1. alpha-quartz SiO2 (P3221), Mg on Si's site next to interstitial K, charge 0, spin 1/2, about C1 symmetry: PBEsol on HSE06 geometries (remark: HSE06, which gave the structure, may spread the hole too far) N↑ − N↓ summed over all K atoms 0.01 electrons, N↑ − N↓ summed over all Mg atoms -0.01 electrons, N↑ − N↓ summed over all O atoms 0.99 electrons, N↑ − N↓ summed over all Si atoms 0.01 electrons
2. hydrogen-terminated silicon (111) surface (one H per topmost atom) after uptake of 3.5 HF per square nanometer, recoil ejection of SiH2F from the surface, SiH2F recoiling as a unit along the outward normal, bound to the surface by 1 Si–Si bond, its Si initially 0.64 Å below the uppermost atom, 1.15 nm² supercell at 0 K: PBEsol on r2SCAN geometries (remark: the same calculation in r2SCAN missed its lab check on differences between elements' cohesive energies) ΔE for removal of neutral SiH2F to infinity (all atoms frozen) 3.12 eV
3. hydroxylated (001) face of monoclinic-phase HfO2 bearing 7.6 bridging OH groups per square nanometer, surface O atom (bonded to 2 Hf; accepting an H bond from N; 0.8 Å below the adsorbate-free surface's top heavy atom) beside reacted HfCp(NMe2)3 (turned into C11H24HfN3 (with H from the slab, on Hf and O)), at a coverage of 0.95/nm²: r2SCAN+rVV10 (remark: other products may be lower) shortest O–Hf bond 2.00 Å, longest O-Hf bond distance 2.03 Å, H···acceptor distance of the hydrogen bond accepted from N 1.62 Å
4. monoclinic (P21/c) HfO2 where La occupies 12.5% of the cation sites and F occupies 6.25% of the anion sites, relaxed lattice parameters and positions (zero stress), one Hf28La4O60F4 SQS, no configurational averaging: HSE06 hybrid DFT (remark: not checked against measurements) mean high-frequency relative permittivity 4.12
5. Mo (Im-3m), Cu-Cl pair (Cu on Mo's site and Cl on Mo's site), 108-site supercell, 2.40 Å apart, on lattice sites 2.73 Å apart, sharing no host neighbours: RPBE on rescaled r2SCAN geometries (remark: the same calculation in r2SCAN missed its lab check on indium's pairs in Cu and Ag) E_bind (> 0 attractive, < 0 repulsive) 0.147 eV
6. bare CoSi2(111), ending in a Si-Co-Si trilayer, ordered monolayer of the carboxylic acid C13H26O2 (R-COOH → RCOO* + ½ H2, R = dodecyl), surface density 4.1 molecules per nm², 2 in each cell: rev-vdW-DF2 (remark: this kind of calculation missed its lab check; such changes were mostly too negative) overlayer-induced change in work function ΔW -2.59 eV
7. Ti (titanium) (No. 194), Ti-site Mg at the energy barrier top for 1/3[-12-10] shear on (10-10): r2SCAN meta-GGA (remark: this method probably overstates the magnetism) d_NN(Mg), site closest to fault plane 2.783 Å, distance between Mg and its closest neighboring atom, far from the fault 2.903 Å
8. non-crystalline In-Zn oxide of metal composition In:Zn = 1:5, O atom (neighbours Zn at 1.96 Å (which has 5 O), Zn at 2.00 Å (4 O), In at 2.10 Å (5 O), In at 2.35 Å (6 O)), undefected host, quenched structure no. 6, broadening width 1 eV, energies corrected to reproduce the experimental peak in ZnO: r2SCAN with half a core hole (remark: such values missed their lab check; a learned potential made the glass) leading-edge position of the O K-edge XAS at σ_abs = 0.25 Mb 531.12 eV, center of mass of the O K-edge XAS spectrum between 528 and 548 eV 538.94 eV, energy position of peak 1 of 3 in the O K-edge X-ray absorption near-edge structure 533.0 eV, hν at the 2nd of 3 O K-edge absorption maxima 539.0 eV, O K-edge XAS peak energy E_peak (3rd of 3) 543.3 eV
9. ligand exchange in water (C2H7NO + [Rh(H2O)6]³⁺ ⇌ [Rh(C2H7NO)(H2O)4]³⁺ + 2 H2O), ligand, in any protonation state: ethanolamine: DLPNO-CCSD(T)/CBS//B3LYP-D4 plus ωB97M-V/SMD solvation with no outer waters (remark: the same calculation in ωB97M-V/SMD missed its lab check; the method's mean absolute error on like measurements is 9.5 log units; a structure keeps a stray imaginary mode) log K for binding at 25 °C 20.7
10. a shorted capacitor of wurtzite AlN (0001) between Nb(111) electrodes, 8 cation planes thick, bcc Nb strained to fit the film, abrupt single-domain model: PBEsol on r2SCAN+rVV10 geometries (remark: the same calculation in r2SCAN+rVV10 missed its lab check; an electrode reconstructed; includes any change in the interface's bonding) Φ_n(P away from electrode) − Φ_n(P toward electrode) -0.19 eV
11. initially bare GaAs(110), after adsorbing 13.3 Cl per nm², 1.35 nm² cell: HSE06//r2SCAN+rVV10 (remark: a rebuilt layer, which a real surface needn't reach; r2SCAN+rVV10 missed its lab check on level shifts) highest occupied energy level in the top half of the slab with respect to vacuum -7.27 eV, CBM of the slab's upper half vs. vacuum -5.24 eV
12. gaseous SeH(SMe), name: hydrido(methanethiolato)selenium: binary-encounter-Bethe (BEB) theory on G0W0 levels//ωB97X-D3(BJ) (remark: not checked against measurements) total electron-impact ionization cross section at 70 eV 12.1 Å², total electron-impact ionization cross section at 100 eV 11.2 Å², total electron-impact ionization cross section at 200 eV 8.40 Å², total electron-impact ionization cross section at 500 eV 4.69 Å², total electron-impact ionization cross section at 1000 eV 2.79 Å²